Simulation summary

an isolated pair of neutral Ca and Sc atoms, lowest electronic state found, head-on collision, by centre-of-mass energy
functional: scalar-relativistic PBE0
remark: not checked against measurements
distance of closest approach (at 1 eV): 2.340 Å
distance of closest approach (at 3 eV): 1.921 Å
distance of closest approach (at 10 eV): 1.569 Å
distance of closest approach (at 30 eV): 1.276 Å
distance of closest approach (at 100 eV): 0.958 Å
distance of closest approach (at 300 eV): 0.718 Å